DFT results

tetragonal FeCoPt2 [P4/mmm] / DFT-r2SCAN / net magnetic moment 1.49 μB/atom
monoclinic yttrium dititanate [C2/m] / DFT-r2SCAN / net magnetic moment 0.00 μB/atom
orthorhombic Cs2Cm2O5 [Imma] / DFT-r2SCAN / density 7.82 g/cm³ / energy above competing phases 87 meV/atom / cohesive energy 4.95 eV/atom / states at Fermi level 0.13 per eV per atom
tetragonal Rh2WO6 [P42/mnm], (1 1 0) slab / r²SCAN+rVV10 / work function 5.90 eV
La2CuNiO5 [P2/c] / r²SCAN+U / net magnetic moment 0.00 μB/atom
monoclinic La2PtO5 [P21/c] / DFT-r2SCAN / formation energy -2.61 eV/atom
orthorhombic Cs2Pt4Zn3 [Ibam] / DFT-r2SCAN / formation energy -0.08 eV/atom
monoclinic K3Fe2Co4As6 [C2/m], double counting: fixed, kelvin: 600 / r²SCAN+DMFT at 600 K with a fixed double counting / magnetic ions' share of the states at the poorer edge of the gap by DMFT, taken as 0 if there is no gap or a wide band sets it 0.00 %